Simulation summary

With MACE-MPA-0 (machine-learned potential), we obtain for NbTa$_2$HfO$_8$ (space group Imm2, No. 44) (-1% uniaxial strain along [010]) a cell volume per atom of 12.2 Å³ per atom.
Calculations on Mo$_3$WTe$_8$ (space group Pmm2, No. 25) with rev-vdW-DF2 yield a cell volume per atom of 25.4 Å³ per atom.
With PBE+rVV10L, we obtain for FeCuCa$_2$O$_4$ (space group P4/mmm, No. 123) (+2.4% biaxial strain in the (001) plane) a cell volume per atom of 12.5 Å³ per atom.
Calculations on AuHgPb8 (space group C222) with DFT-PBE yield a cell volume per atom of 31.2 Å³ per atom.